Simulation summary

We ran HSE06 on carbon substituting for oxygen together with added hydrogen near the amorphous Al2O3/amorphous InGaZnO4 interface (z = 3.5 Å into amorphous InGaZnO4, with z = 0 at interface 2) (remark: one site in one model) and found that its net spin moment (charge state +1) is 0.00 μB.

We ran HSE06 on an O monovacancy next to 2 La substituted for 2 Hf near the interface of amorphous SiO2 capped with amorphous HfO2 (z = 5.5 Å into amorphous HfO2, with z = 0 at interface 1) (remark: one site in one model) and found that its net spin moment (charge state 0) is 0.00 μB.

When one N atom on an unsupported monolayer of h-BN perforated by a six-atom, one-ring pore with 6 singly H-capped rim atoms (in its as-landed position) is calculated with HSE06-D3(BJ) on r2SCAN+rVV10 geometries, the net spin moment is 1 μB and the calculated gap between the filled and empty levels at Γ (in a periodic sheet of 72 atoms) is 3.28 eV.

When As-on-Ga substitution close to the Al2O3/In0.5Ga0.5As(001) interface, In0.5Ga0.5As cation-terminated (at 6.5 Å into In0.5Ga0.5As off interface 1, the cation-terminated In0.5Ga0.5As (001) upper face bordering Al2O3, with bonds to 4 As) is calculated with HSE06 (remark: one site in one model), the net spin moment (charge state 0) is 0.00 μB, the length of the As atom's shortest bond, to As (charge state 0) is 2.517 Å and the intrinsic atomic orbital (IAO) charge of the As atom (charge state 0) is 0.21 e.

When Al on Si's site with added H near the interface of nitrided SiO2 on the polar faces of 4H-SiC (0.5 Å into the 4H-SiC from interface 1, the Si face, (0001), of 4H-SiC against nitrided SiO2) is calculated with HSE06 (remark: one site in one model), the net spin moment (charge state -1) is 1 μB and the largest Hirshfeld spin of one atom, on C (charge state -1) is 0.61 μB.

We ran rev-vdW-DF2 on r2SCAN+rVV10 geometries on one C atom on free-standing monolayer h-BN with a four-atom hole (one N and its three neighbours) (in its as-landed position) (remark: bonds of the sheet break open) and found that its net spin moment is 2 μB.

When V_As near the Al2O3/InAs(001) interface (In-terminated InAs) (at 2.0 Å into InAs off interface 1, the cation-terminated InAs (001) upper face bordering Al2O3, with bonds to 4 In) is calculated with HSE06 (remark: one site in one model; the defect moves or rebonds away from this site), the net spin moment (charge state -1) is 0.00 μB and the shortest distance across the vacancy, In-In (charge state -1) is 2.84 Å.

When a Ge vacancy near the GeO2/Ge(001) interface (2.1 Å into Ge from interface 1, 4-fold Ge-coordinated site) is calculated with HSE06 (remark: one site in one model; the defect moves or rebonds away from this site), the net spin moment (charge state -2) is 0.00 μB and the shortest distance across the vacancy, Ge-Ge (charge state -2) is 2.51 Å.

When interstitial O near the interface of amorphous HfO2 on amorphous In3GaZn2O8 (4.3 Å into the amorphous In3GaZn2O8 from interface 2, bonded to 2 In + 2 Zn at charge +2, bonded to 3 In + 1 Zn at charge -2) is calculated with HSE06 (remark: one site in one model; the defect moves or rebonds away from this site; its depth differs with its charge), the net spin moment (charge state +2) is 2 μB, the length of the O atom's shortest bond, to Zn (charge state +2) is 1.879 Å, the intrinsic atomic orbital (IAO) charge of the O atom (charge state +2) is -1.04 e and the largest Hirshfeld spin of one atom, on O (charge state +2) is 0.97 μB.

When Ti on Ga's site with added H near the interface of amorphous Al2O3 on β-Ga2O3(-201) (interface 1, 2.3 Å deep in β-Ga2O3) is calculated with HSE06 (remark: one site in one model; its depth differs with its charge), the net spin moment (charge state +2) is 0.00 μB.

When defect complex of an oxygen vacancy and an added nitrogen atom near the a-SiO2/a-InGaZnO4 heterointerface (z = 2.2 Å into amorphous InGaZnO4, with z = 0 at interface 2) is calculated with HSE06 (remark: one site in one model), the net spin moment (charge state -1) is 0.00 μB, the length of the N atom's shortest bond, to Ga (charge state -1) is 1.860 Å and the intrinsic atomic orbital (IAO) charge of the N atom (charge state -1) is -1.33 e.

We ran HSE06 on H_i in the interfacial region of SiO2 on Si(111) (0.8 Å into Si, measured from interface 1, 2 Si bonds (q = +1), 1 Si bonds (q = -1)) (remark: one site in one model) and found that its net spin moment (charge state +1) is 0.00 μB, its length of the H atom's shortest bond, to Si (charge state +1) is 1.606 Å and its intrinsic atomic orbital (IAO) charge of the H atom (charge state +1) is -0.14 e.

When tungsten substituting for zinc together with added hydrogen near the amorphous Al2O3/amorphous InGaZn4O7 interface (z = 6.9 Å into amorphous InGaZn4O7, with z = 0 at interface 1) is calculated with HSE06 (remark: one site in one model), the net spin moment (charge state +3) is 0.00 μB.

We ran HSE06+D3(BJ) on a W vacancy near the interface of amorphous HfO2 on monolayer WS2 (3.1 Å into the monolayer WS2 from interface 2, at a site bonded to 6 S) (remark: one site in one model) and found that its net spin moment (charge state 0) is 0.00 μB and its shortest distance across the vacancy, S-S (charge state 0) is 3.09 Å.

We ran HSE06 on near-interface oxygen vacancy in a-La2O3/a-HfO2 (distance to interface 1 = 0.5 Å, in a-HfO2, nearest neighbors 2 × Hf, 2 × La) (remark: one site in one model) and found that its net spin moment (charge state +2) is 0.00 μB and its shortest distance across the vacancy, Hf-Hf (charge state +2) is 3.87 Å.

We ran HSE06 on the O-for-N substitution at a threefold N bonded to two Si and one Ga, close to the interface between Si3N4 and the polar faces of GaN (1.4 Å deep in a-Si3N4 on Ga-face GaN (0001), interface 1) (remark: one site in one model; the defect moves or rebonds away from this site) and found that its net spin moment (charge state +1) is 1 μB, its length of the O atom's shortest bond, to Si (charge state +1) is 1.610 Å, its intrinsic atomic orbital (IAO) charge of the O atom (charge state +1) is -0.87 e and its largest Hirshfeld spin of one atom, on N (charge state +1) is 0.66 μB.